Calculated properties

- single W adatom on a free-standing pristine 1H-MoS₂ monolayer: HSE06+rVV10 on r²SCAN+rVV10 geometries (remark: not checked against measurements; a trap on the path costs more to leave; assumes that the spin changes freely) through-sheet diffusion barrier from where the atom lands 1.10 eV
- single Y adatom on free-standing monolayer h-BN with an H-terminated six-atom ring vacancy (6 rim atoms, one H each): rev-vdW-DF2 on r²SCAN+rVV10 geometries (remark: not checked against measurements; assumes that the spin changes freely) through-sheet diffusion barrier from where the atom lands 0.76 eV
- one Li atom on free-standing monolayer h-BN with a single B vacancy, at 6% biaxial tension: HSE06+rVV10 on r²SCAN+rVV10 geometries (remark: not checked against measurements; leaving the opening costs more) through-sheet diffusion barrier from where the atom lands 0.56 eV
- single Cr atom on freestanding 1H-MoS₂ monolayer with two adjacent S vacancies in the top S layer: HSE06+rVV10 on r²SCAN+rVV10 geometries (remark: not checked against measurements; assumes that the spin changes freely) permeation barrier through the sheet from the upper side, relative to the adsorption site where the atom lands 3.69 eV, activation energy for passing through the sheet from below, starting from the landing site 2.81 eV
- single Na adatom on a free-standing pristine 1H-WSe₂ monolayer: r²SCAN+rVV10 (remark: not checked against measurements) through-sheet diffusion barrier from where the atom lands 6.10 eV
- single Co adatom on a free-standing pristine 1H-MoTe₂ monolayer: rev-vdW-DF2 on r²SCAN+rVV10 geometries (remark: not checked against measurements; a trap on the path costs more to leave) through-sheet diffusion barrier from where the atom lands 0.71 eV
- Au/1T-HfS₂ monolayer with one upper-face S monovacancy (one Au atom, no substrate): RPBE on r²SCAN+rVV10 geometries (remark: not checked against measurements) permeation barrier through the sheet from the upper side, relative to the adsorption site where the atom lands 3.48 eV, activation energy for passing through the sheet from below, starting from the landing site 1.07 eV
- one Au atom on a perfect, vacancy-free 1T-TiS₂ ML sheet (freestanding): HSE06+rVV10 on r²SCAN+rVV10 geometries (remark: not checked against measurements) through-sheet diffusion barrier from where the atom lands 1.77 eV
- one Nb atom on free-standing monolayer 1T-PtSe2 with one Se vacancy in the upper face: HSE06+rVV10 on r²SCAN+rVV10 geometries (remark: not checked against measurements; from below, a trap on the path costs more to leave; assumes that the spin changes freely) permeation barrier through the sheet from the upper side, relative to the adsorption site where the atom lands 3.29 eV, activation energy for passing through the sheet from below, starting from the landing site 0.11 eV
- one Ta atom on a perfect, vacancy-free 1T-HfSe₂ ML sheet (freestanding): r²SCAN+rVV10 (remark: not checked against measurements) through-sheet diffusion barrier from where the atom lands 1.50 eV
- one V atom on unsupported monolayer 1H-MoS₂ with a 21.8° tilt boundary of pentagon-heptagon pairs, S-S bonded: HSE06+rVV10 on r²SCAN+rVV10 geometries (remark: not checked against measurements; a trap on the path costs more to leave; leaving the opening costs more) through-sheet diffusion barrier from where the atom lands 0.07 eV
- single Rh atom on free-standing monolayer 1H-MoSe₂ with a single Mo vacancy: HSE06+rVV10 on r²SCAN+rVV10 geometries (remark: not checked against measurements; a trap on the path costs more to leave; leaving the opening costs more) through-sheet diffusion barrier from where the atom lands 0.43 eV
- one Li atom on suspended single-layer 1H-WSe₂ with a vacancy cluster of one W plus its six nearest-neighbour Se atoms: RPBE on r²SCAN+rVV10 geometries (remark: not checked against measurements; the empty opening is metastable; leaving the opening costs more) through-sheet diffusion barrier from where the atom lands 0.10 eV
- isolated W atom on free-standing monolayer h-BN with a tetravacancy (one N and its 3 neighbours removed) whose 6 rim sites are occupied by O: RPBE on r²SCAN+rVV10 geometries (remark: not checked against measurements; assumes that the spin changes freely) through-sheet diffusion barrier from where the atom lands 1.67 eV
- one Pt atom on free-standing monolayer 1H-MoTe2 with one Te vacancy in the upper face: HSE06+rVV10 on r²SCAN+rVV10 geometries (remark: not checked against measurements; from below, a trap on the path costs more to leave) permeation barrier through the sheet from the upper side, relative to the adsorption site where the atom lands 3.37 eV, activation energy for passing through the sheet from below, starting from the landing site 0.63 eV
- one Sc atom on free-standing pristine monolayer 1H-TaS2: rev-vdW-DF2 (remark: not checked against measurements) through-sheet diffusion barrier from where the atom lands 4.32 eV
- one Ag atom on suspended single-layer 1T-HfS₂ with a closest-spaced pair of V_S, one per face: RPBE on r²SCAN+rVV10 geometries (remark: not checked against measurements) through-sheet diffusion barrier from where the atom lands 1.84 eV
- one Ir atom on free-standing pristine graphene, at 2% biaxial tension: RPBE on r²SCAN+rVV10 geometries (remark: not checked against measurements) through-sheet diffusion barrier from where the atom lands 6.69 eV
- one Bi atom on free-standing monolayer 1T-TiS2 with one S vacancy in the upper face: HSE06+rVV10 on r²SCAN+rVV10 geometries (remark: not checked against measurements) permeation barrier through the sheet from the upper side, relative to the adsorption site where the atom lands 3.15 eV, activation energy for passing through the sheet from below, starting from the landing site 2.26 eV
- one Sn atom on free-standing graphene with a 21.8° tilt boundary of pentagons and heptagons: rev-vdW-DF2 on r²SCAN+rVV10 geometries (remark: not checked against measurements) through-sheet diffusion barrier from where the atom lands 7.61 eV
- one K atom on free-standing monolayer h-BN with a six-atom hole (one ring): r²SCAN+rVV10 (remark: not checked against measurements; the saddle is unconfirmed; leaving the opening costs more) through-sheet diffusion barrier from where the atom lands 0.00 eV
- one K atom on suspended single-layer 1H-WSe₂ with one O substituting for Se on the upper side: rev-vdW-DF2 on r²SCAN+rVV10 geometries (remark: not checked against measurements) permeation barrier through the sheet from the upper side, relative to the adsorption site where the atom lands 7.90 eV, activation energy for passing through the sheet from below, starting from the landing site 7.31 eV
- lone zirconium atom on a free-standing one-layer 1H-WS₂ membrane with one missing S atom in the top face: rev-vdW-DF2 on r²SCAN+rVV10 geometries (remark: not checked against measurements) permeation barrier through the sheet from the upper side, relative to the adsorption site where the atom lands 7.05 eV, activation energy for passing through the sheet from below, starting from the landing site 3.61 eV
- single Co atom on free-standing ML h-BN with an B-rich 5-7 tilt grain boundary (B-B bonds, misorientation 21.8°): RPBE on r²SCAN+rVV10 geometries (remark: not checked against measurements; assumes that the spin changes freely) permeation barrier through the sheet from the upper side, relative to the adsorption site where the atom lands 1.25 eV, activation energy for passing through the sheet from below, starting from the landing site 0.79 eV